First-principles data

According to HSE06 (partly with r²SCAN force constants) + T-matrix, Ca on Si's site in 4H-SiC (space group P63mc) (4H polytype, quasi-cubic (k) Si site, charge +1, 3 unpaired electrons) (remark: not checked against measurements; the defect's scattering is probably a little low; a weak resonance can come from the cell's size; leaves out scattering by the defect's spin or reorientation; from a small supercell, whose images affect the defect strongly) has a resonance frequency for phonon scattering of 3.9 THz.